Crystal; System; Theory; Remark; Result
a-HfO2 (6.7 OH/nm²); C atom (bonded to 3 H and C) of intact adsorbed EtOH, coverage 0.84 × 10¹⁴ cm⁻²; HSE06 ΔSCF on r2SCAN+rVV10 geometries; "not checked against measurements; one small patch, and a learned potential made the glass"; core-level C 1s binding-energy shift (relative to C bonded to 3 H and C in gaseous EtOH) -1.01 eV
bare amorphous InGaZnO4 substrate; "C atom (bonded to 2 H, O and C; C-O 1.41 Å, C-C 1.51 Å; one of 3 alike) of intact adsorbed Si(OEt)4, coverage 0.86 × 10¹⁴ cm⁻²"; PBEsol ΔSCF on r2SCAN+rVV10 geometries; "not checked against measurements; one small patch, and a learned potential made the glass; at best metastable, as a reacted form is lower"; core-level C 1s binding-energy shift (relative to C bonded to 2 H, O and C in gaseous Si(OEt)4) -0.13 eV